Simulation summary

Crystal; System; Functional; Molecular dipole moment [D]
gaseous Mg(thd)2; name: bis(2,2,6,6-tetramethyl-3,5-heptanedionato)magnesium; ωB97M-V without VV10//ωB97X-D3(BJ); 0.03